Computed values

Pt2 Si3 (space group P63/mmc, no. 194), +1.6% equibiaxial strain in (0001)
functional: revPBE+SOC
density of electronic states g(E) within roughly 0.2 eV on either side of the Fermi level: 0.313 states/eV per atom

ZrSeTe, sheet
functional: PBE
density of electronic states g(E) within roughly 0.2 eV on either side of the Fermi level: 0.214 states/eV per atom
mean in-plane stiffness (2D Young's modulus): 45.43 N/m

iron monosilicide (FeSi) (space group P213, no. 198), cell parameters taken from RuSi
functional: SCAN
density of electronic states g(E) within roughly 0.2 eV on either side of the Fermi level: 0.777 states/eV per atom
spin polarization ratio near the Fermi energy: -50.87 %
largest single-site spin moment (m_max): 1.879 μB

Nb1 Si6 Ta2 (space group C222, no. 21), -2% equibiaxial strain in (001)
functional: PBE
density of electronic states g(E) within roughly 0.2 eV on either side of the Fermi level: 0.376 states/eV per atom
strain energy: 16.08 meV per atom
mean biaxial stress (tension positive): -8.954 GPa